Simulation summary

Y in place of Hf paired with a vacancy of O at the 180° domain wall on (010) in polar orthorhombic (Pca21) Hf0.5Zr0.5O2, with the tetragonal pattern reversed and the polar layers in register, which is locally Pbca, cations ordered in planes that alternate along c, charge +1, defect at (0, 0, 0) and (-0.25, -0.25, 0.25) of the non-polar parent's cell, 3-fold O site, one defect per 53 Å² of wall by LDA on r²SCAN+rVV10 geometries (remark: not checked against measurements; uncorrected for its images' field, which can attract the wall; the defect changes its form as the wall passes) -> absolute domain-to-domain energy difference of the defect 0.001 eV
a free-standing (001) film of 6 cation layers cut from polar orthorhombic (Pca21) ZrO2, polar axis c, 1×2 cell, with 2 × (OH⁻ added on the positive face and H⁺ added on the negative face) per 53 Å² cell by one-shot HSE06 on r²SCAN+rVV10 orbitals and geometries (remark: this method missed its lab check; sensitive to the arrangement of H; the k-mesh can miss a band edge) -> E_vac − E_VBM(bulk) at the positive polar surface 7.49 eV, IP (bulk VBM, P⁻ surface) 6.57 eV
a Ga dangling bond (backed by three N) with added F near the interface of SiO2 on the polar faces of GaN, 0.6 Å into the GaN from interface 1, the Ga face, (0001), of GaN against SiO2 by r2SCAN (remark: one site in one model; shallow levels aren't counted; a lower structure may be missing) -> stable charge state for E_F from E_V to E_C in GaN 0.00 e
the reaction Nb(N(CH3)2)* + H* → Nb* + HN(CH3)2* on Si-terminated NbSi2(10-12) by rev-vdW-DF2 (remark: this method puts whole depositions too far uphill; the surface itself rearranges) -> energy of reaction with all species adsorbed separately 0.81 eV
a-SiO2-coated a-InGaZnO4, Sn on Ga's site with added H (charge +2; 3.1 Å into the amorphous InGaZnO4 from the interface; nearest its centre are O at 1.0 Å, H at 1.4 Å and Sn at 1.4 Å) in a stack by PBEsol on HSE06 geometries (remark: atoms' shifts narrowly missed their lab check; one small model of the interface) -> defect-induced O 1s BE shift in the initial-state approximation (one atom, 3.7 Å from the defect center) 0.40 eV, defect-induced In 3d BE shift in the initial-state approximation (one atom, 4.1 Å from the defect center) 0.57 eV, defect-induced O 1s BE shift in the initial-state approximation (one atom, 4.1 Å from the defect center) 0.51 eV, defect-induced O 1s BE shift in the initial-state approximation (one atom, 4.3 Å from the defect center) 0.58 eV
aqueous etch step in which water breaks the Ge-O bond of GeF3-OSiH3 (cluster model for SiGe oxide), 3 further explicit waters, in pure water, associative path by ωB97M-V/SMD//B3LYP-D4 (remark: this method missed its lab check) -> free energy of activation ΔG_act (25 °C, max. rise from reactants or any prior minimum) 47.7 kJ mol⁻¹, common logarithm of the transition-state theory (TST) rate per bond per second in pure water at 25 °C 4.4
the aqueous cleavage of the B-O bond of B(OH)2-OSi(OH)3 (a cluster model of borosilicate glass) by water (helped by ethylenediamine), 3 further explicit waters, etchant at 1 mol/L, associative path by PBE0-D3(BJ)/SMD//B3LYP-D4 (remark: this method missed its lab check) -> free energy of the pre-reaction complex with respect to the isolated reactants at 25 °C -11.5 kJ mol⁻¹, G_rel of the 1st TS (forming B–O bond, 25 °C, zero at separated reactants) 27.6 kJ mol⁻¹, G(first intermediate, adduct) − G(separated reactants) at 25 °C 22.1 kJ mol⁻¹, relative free energy at 25 °C of the adduct formed as the second intermediate, with the sum of the isolated reactants set to zero -19.2 kJ mol⁻¹, relative Gibbs energy of TS3 (B-O scission, 25 °C, separated reactants = 0) 25.9 kJ mol⁻¹, ΔG(separated reactants → product complex) at 25 °C -15.4 kJ mol⁻¹
t-PbTiO3(001) (space group P4mm) between Co-terminated CoAl(001) electrodes in short circuit, 17 cation planes thick, ending in PbO, CsCl-type CoAl strained to fit the film, abrupt single-domain model, planes counted from the interface that the polarization points away from by r²SCAN+rVV10 (remark: not checked against measurements) -> DOS at the Fermi level in cation layer 13 0.0016 per eV per cation, DOS at the Fermi level in cation layer 14 0.071 per eV per cation, DOS at the Fermi level in cation layer 15 0.035 per eV per cation, DOS at the Fermi level in cation layer 16 0.44 per eV per cation, DOS at the Fermi level in cation layer 17 0.56 per eV per cation
reaction between surface-bound ZnCl and H that leaves Zn and HCl adsorbed on the (111) plane of copper by optB88-vdW//rev-vdW-DF2 (remark: this method puts whole depositions too far uphill) -> energy of reaction with all species adsorbed separately 1.25 eV
Hf0.5Zr0.5O2 (polar orthorhombic, Pca2_1) co-doped with Y on 6.25% and Ge on 3.12% of cation sites, with charge-compensating vacancies on 1.56% of the O sublattice, stress-free, one quasi-random Zr15Hf14Y2GeO63 cell by HSE06 -> direction-averaged clamped-strain static permittivity 23.6, static dielectric constant along the long a axis at fixed strain 20.0, κ along b (static, fixed strain) 24.5, clamped static relative permittivity along the polar axis c 26.2
gaseous SiH2FCl, name: chlorofluorosilane by ωB97X-D3(BJ) -> stockholder (Hirshfeld) charge on Si 0.43 e, net charge on each H atom from Hirshfeld population analysis -0.06 e, stockholder (Hirshfeld) charge on F -0.20 e, stockholder (Hirshfeld) charge on Cl -0.11 e
clean Ge(001)-2×1, reaction SiHCl3(g) → SiCl3* + H* (dissociative adsorption) at neighbouring atoms of two dimers in one row (bare Ge and bare Ge), 2.56 nm² cell by transition-state theory on rev-vdW-DF2//r²SCAN+rVV10 (remark: r2SCAN+rVV10 missed its lab check on barriers) -> log10 of the gas-surface reaction rate in s⁻¹ per free site at a reactant gas pressure of 1 Torr and 300 °C 0.4, log10 of the gas-surface reaction rate in s⁻¹ per free site at a reactant gas pressure of 1 Torr and 400 °C 0.5, log10 of the gas-surface reaction rate in s⁻¹ per free site at a reactant gas pressure of 1 Torr and 500 °C 0.6, log10 k (s⁻¹) for barrier crossing from the adsorbed state, 300 °C 8.5, log10 k (s⁻¹) for barrier crossing from the adsorbed state, 400 °C 9.0, log10 k (s⁻¹) for barrier crossing from the adsorbed state, 500 °C 9.4
wurtzite GaN in which Zn replaces 6.25% of the cations and 2.08% of the N sites are left vacant for charge compensation, stress-free, one quasi-random Ga45Zn3N47 cell, single domain by r²SCAN+rVV10 (remark: not checked against measurements) -> elastic stiffness coefficient c11 (Voigt notation) 335 GPa, elastic stiffness coefficient c12 (Voigt notation) 131 GPa, elastic stiffness coefficient c13 (Voigt notation) 95 GPa, elastic stiffness coefficient c33 (Voigt notation) 373 GPa, elastic stiffness coefficient c44 (Voigt notation) 87 GPa
H/Si(001)-(2×1) (fully covered apart from the reacting sites), band of the antisymmetric N-H stretch of NH2 bonded to Ge (one mode per cell) at the reacting site after the step NH3(g) → NH2* + H* (at the two atoms of one dimer (bare Ge and bare Ge)), 2.4 nm² cell by r²SCAN+rVV10 (remark: the product may have lower forms) -> harmonic normal-mode frequency 3570 cm⁻¹, ν_anh (Morse estimate) 3411 cm⁻¹, harmonic freq. (deuterated, H → D) 2631 cm⁻¹
otherwise H-covered Si(001)-2×1 with rebonded SB steps, reaction Si2H6(g) → SiH3* + SiH3* (dissociative adsorption; SiH3 goes to the Si atom and SiH3 to the Ge atom) at two neighbouring rebonded atoms at a step's foot (bare Si and bare Ge), 4.73 nm² cell by HSE06-D3(BJ)//r²SCAN+rVV10 (remark: r2SCAN+rVV10 missed its lab check on barriers) -> energy barrier measured from the adsorbed state 0.36 eV, transition-state energy relative to the separated reactants -0.36 eV, energy barrier of the reverse step 2.39 eV
amorphous HfO2 with 6.7 OH/nm², reaction Si(nPr)(OMe)3 → Si(nPr)(OMe)2* + OMe* (with further changes of bonds; Si(nPr)(OMe)3 = trimethoxy(propyl)silane), 1.19 nm² cell by r²SCAN+rVV10 (remark: one patch of a glass that a learned potential made) -> Bader charge of the reacting Hf atom at the transition state 2.75 e, Bader charge of the reacting Si atom at the transition state 3.19 e
amorphous InGaZnO4 of low density (4.75 g/cm³), O atom (bonded to 2 In and 1 Zn; 3.28 Å from the defect) at an O vacancy (charge 0; the missing O was bonded to 2 In and 1 Ga; nearest metals Ga at 1.4 Å, In at 1.7 Å, In at 2.3 Å, Ga at 3.3 Å and Zn at 3.8 Å) by LAK on r²SCAN geometries (remark: such values missed their lab check; a learned potential made the glass) -> ¹⁷O quadrupole coupling C_Q (eQV_zz/h) 5.15 MHz
low-k OSG Si-C scission by 2 HF (aqueous, cluster model Si(OSiH3)3-CH3), 3 further explicit waters, etchant at 1 mol/L, its parts already together, associative path by r²SCAN-D4/SMD//B3LYP-D4 (remark: this method missed its lab check) -> free energy of the pre-reaction complex with respect to the isolated reactants at 25 °C 31.8 kJ mol⁻¹, ΔG_TS1 referenced to the separate reactants (Si–F bond making and H transfer, T = 25 °C) 80.2 kJ mol⁻¹, Gibbs energy of the addition intermediate at 25 °C measured from the isolated reactants 67.3 kJ mol⁻¹, G(TS2) − ΣG(isolated reactants) for Si–C breaking with 2 H transfers at 25 °C 159.0 kJ mol⁻¹, ΔG(separated reactants → product complex) at 25 °C -66.5 kJ mol⁻¹
aluminium arsenide (AlAs), aluminum-site antimony (Sb_Al), charge +2 by r2SCAN -> Sb off-site displacement Δr 0.01 Å
indium mononitride (InN), nitrogen-site oxygen (O_N), charge +1 by PBEsol -> oxygen–indium distance for the 4 closest indium neighbors 2.23 Å
the reaction 3/4 [Al(N(CH3)2)3]2(g) + IrCl(CO)3(g) → IrAl(s) + 1/2 Al(N(CH3)2)Cl2(g) + 4 CH3NCH2(g) + 3 CO(g) + 2 H2(g) by ωB97M-V with measured sublimation enthalpies and rev-vdW-DF2's formation energy of the solid (remark: this method missed its lab check) -> change in enthalpy on reaction, ΔH, at 298 K 5.32 eV
2H-moly disulfide, carbon–fluorine defect pair (C_S–F_S), 2H polytype, at the measured lattice, charge -1 by r2SCAN -> mean QTAIM charge q(S) of 2 atoms 3.9 Å from the centre of the defect -0.64 e, Q_S (Bader, single atom at r = 4.6 Å from the defect centre) -0.62 e, Q_Mo (Bader, single atom at r = 5.0 Å from the defect centre) 1.24 e
rutile-type TiO2 with 1 substitutional Ba on the Ti sublattice and 1 vacancy on the O sublattice per 12-formula-unit cell, lowest arrangement found, stress-free, space group P1, the ideal rutile cell's axes a ≤ b, single domain at 0 K and fixed strain by PBEsol (remark: the same calculation in r2SCAN+rVV10 missed its lab check; the rutile cell is probably only metastable; the rutile cell is partly reconstructed; the rutile cell can't hold a distortion that may lower it; the field probably drives it into or near another form; the cell is polar, so this may be a frozen ferroelectric's response; undoped rutile TiO2 comes out much too soft) -> large-signal ε_r (E ∥ c, ±1 MV/cm) 188, P_ind (1 MV/cm, c axis, stiffer polarity) 10.85 μC/cm², W_st at 1 MV/cm (along c, stiffer sense) 5.70 J/cm³, ΔP_c at 1 MV/cm (E ∥ c, softer sense) 22.19 μC/cm², c-axis energy storage density (ESD) at 1 MV/cm for the softer polarity 11.47 J/cm³
the aqueous cleavage of the Hf-O bond of Hf(OH)3-OAl(OH)2(H2O) (a cluster model of doped or mixed HfO2) by HF2⁻, 3 further explicit waters, etchant at 1 mol/L, a path on which the metal first binds the new group by LC-ωPBE-D3(BJ)/SMD//B3LYP-D4 (remark: this method missed its lab check; the metal has fewer neighbors than in many solids, so may react far more easily than its film; the metal may hold too few waters; ωB97M-V's barriers on metals are below measured ones; forms with a further bridge, which can be much lower, were left out) -> free energy of activation ΔG_act (25 °C, max. rise from reactants or any prior minimum) 58.3 kJ mol⁻¹, log₁₀(k_TST/s⁻¹) per bond (25 °C, [etchant] = 1 M) 2.6
CoSi(100) slab with one Ti atom substituted at the Co site 0.9 Å below its Co/Si-terminated surface by RPBE on rescaled rev-vdW-DF2 geometries (remark: the same calculation in rev-vdW-DF2 missed its lab check on pure metals) -> E_segr from a like site at 4.3 Å depth to this site (negative if exothermic) -1.26 eV
an O vacancy with added N near the interface of amorphous Al2O3 on amorphous InGaZnO4, 2.4 Å into the amorphous InGaZnO4 from interface 1 by TASK (remark: one site in one model; includes a wider rearrangement of the stack; its depth differs with its charge; the same calculation in HSE06 missed its lab check) -> thermodynamic charge-state transition energy (+3/+1) measured from the valence band top of amorphous InGaZnO4 1.03 eV
amorphous Al2O3 with 7.2 OH/nm², reaction Mo(CO)6 → Mo(CO)5* + CO at a full inhibitor layer of hexanethiol (bound by HexSH + OH* → C6H13S* + H2O; 4.5 per nm²), less one molecule per cell,, 1.11 nm² cell, gas at 10 Pa by transition-state theory on ωB97M-V//r²SCAN+rVV10 (remark: not checked against measurements; from a constrained structure, not a true saddle; one patch of a glass that a learned potential made; the slab has a lower form; with estimated vibrations) -> log10(k/s⁻¹) from the adsorbed state at 250 °C -13.0
monoclinic (P21/c) HfO2 with uncompensated vacancies on 6.25% of the O sites, stress-free, Hf32O60 cell by r²SCAN+rVV10 (remark: not checked against measurements) -> bulk modulus (Voigt–Reuss–Hill average) 165 GPa, G_H 98 GPa
beta-Si3N4 (P63/m), interstitial Ti, charge 0, spin 1, about Ci symmetry, nucleus: Si with 4 N at 1.73 to 1.74 Å, 3.47 Å from the atom with the most spin, mean of 2 alike, the higher in isotropic coupling's size of 2 such by DD-PBE0 on HSE06 geometries (remark: this charge is never the stable one; the isotropic part lacks core polarization) -> ²⁹Si Fermi contact term -12.3 MHz, ²⁹Si anisotropic hyperfine parameter b (with A∥ = a + 2b) -0.45 MHz
interstitial H in a non-crystalline In-Ga-Zn mixed oxide (In:Ga:Zn = 1:3:6 by moles of metal) by HSE06 (relaxed in HSE06) (remark: a learned potential made the glass; not checked against measurements) -> standard deviation over sites of the lowest single-hop barrier for proton transfer to another O, charge +1 0.22 eV
O vacancy with added F near the interface of Al2O3 on GaN(0001), 0.8 Å into the amorphous Al2O3 from interface 1, the Ga face, (0001), of GaN against Al2O3 by r2SCAN (remark: one site in one model; a lower structure may be missing; not checked against measurements) -> binding energy (BE) relative to gas-phase atomic F (E_F − E_VBM = 0 in GaN, positive means bound) 5.13 eV, energy gain on capture of a neutral F atom from vacuum (Fermi level at the centre of the GaN gap, positive if exothermic) 6.32 eV
the gas-phase reaction CH3C(O)OH + Si(O)(OSiH3)3 → CH2C(O)OH + Si(OH)(OSiH3)3, second reactant: a molecular model of a non-bridging oxygen, which is an Si-O radical; surface modeled: silica by ωB97M-V//ωB97X-D3(BJ) (remark: not checked against measurements) -> enthalpic barrier at 298 K from infinitely separated reactants along the doublet reaction path -14.8 kJ mol⁻¹